Simulation summary

At the PBE0 level, c-BAs (under an applied pressure of 16 GPa) shows a calculated band gap E<sub>g</sub> of 2.5 eV. As measured, BAs (zincblende, F-43m) at ambient pressure has a band gap of 1.82 eV. According to PET-MAD-S 1.6 (machine-learned potential), trigonal TaV<sub>2</sub>CN<sub>2</sub> (#156) has a C44 of 192.0 GPa, a ν<sub>H</sub> of 0.192, a longitudinal acoustic velocity (polycrystalline average) of 7.931 km s⁻¹, an isotropic aggregate V<sub>S</sub> of 4.896 km s⁻¹ and an elastic Debye temperature θ<sub>D</sub> of 758.8 K.